DFT results

Task: estimate the LAK on r2SCAN geometries result for an O atom (bonded to 2 In and 1 Zn; 3.50 Å from the defect) at interstitial H (charge -1; as a hydroxyl; nearest metals In at 2.6 Å, Zn at 2.7 Å, In at 2.7 Å, Ga at 3.0 Å and Ga at 3.1 Å) in a-InGaZnO$_{4}$ (low density, 4.75 g/cc) (remark: such values missed their lab check; a learned potential made the glass; metals trap two of the electrons, and in HSE06 such forms are almost never as stable as charge +1).
Answer: ¹⁷O quadrupole coupling constant (C_Q) 4.25 MHz